First-principles data

LaAuTe (Pnma, #62) by HSE06 => calculated min. direct gap 0.18 eV
NaLiBi2O6 (R3, #146) by HSE06 => calculated min. direct gap 1.69 eV
perovskite calcium tin oxide by HSE06 => calculated min. direct gap 4.29 eV
Eu2H2(BH4)Cl (Cm, #8) by r2SCAN => calculated min. direct gap 0.73 eV